MnPt3 [P4/mmm], +2.4% biaxial strain in the (001) plane
functional: v2-sregTM
theoretical band gap: 0.00 eV

SnFe<sub>3</sub> [P6<sub>3</sub>/mmc, #194], (10-10) plane strained biaxially by +1%
functional: HSEsol
theoretical band gap: 0.00 eV

C<sub>6</sub>H<sub>4</sub>N<sub>2</sub>Se [P2<sub>1</sub>/c, #14], at p = 1.5 GPa
functional: HSE06+D3(BJ)
lowest ω<sub>opt</sub>(Γ) (< 0 if imaginary): 37.22 cm-1

Ni<sub>2</sub>PdRhGe<sub>2</sub> [P4mm, #99]
functional: BEEF-vdW
cell volume per atom: 13.8 Å³/atom